Calculated properties

[r2SCAN meta-GGA] InAsO4·H2O (space group P-1): second-order elastic constant C44 = 25.7 GPa, second-order elastic constant C55 = 23.0 GPa, second-order elastic constant C66 = 46.9 GPa, second-order elastic constant C14 = -1.8 GPa, second-order elastic constant C15 = -2.7 GPa, second-order elastic constant C16 = -7.0 GPa
[r2SCAN+U] Mn2Sr3O8 (space group #166): second-order elastic constant C11 = 131 GPa, second-order elastic constant C12 = 58.6 GPa, second-order elastic constant C13 = 64.7 GPa, second-order elastic constant C33 = 202 GPa, second-order elastic constant C44 = 38.6 GPa, second-order elastic constant C14 = -5.5 GPa